Simulation summary

Q: What does harmonic transition-state theory on optB88-vdW//rev-vdW-DF2 give for the reaction Ir(cod)(Cp)* → Ir(cyclo[CCHCHCHCH])(cod)* + H* on Ir(111) precovered with 1.2 (Cp) per nm² (1.61 nm² cell, cod: 1,5-cyclooctadiene) (remark: the same calculation in rev-vdW-DF2 missed its lab check on clean surfaces' barriers; may be too fast, as any rise to the separated fragments isn't counted)?
A: The log10 of the forward rate constant in s⁻¹ (200 °C) is 10.1, the log10 of the forward rate constant in s⁻¹ (300 °C) is 10.5 and the log10 of the forward rate constant in s⁻¹ (400 °C) is 10.8.